[DFT-r2SCAN] TiNbGaC [P63mc]: E_form = -0.76 eV per atom
[DFT-r2SCAN] LaYGaAl [No. 216]: E_form = -0.51 eV per atom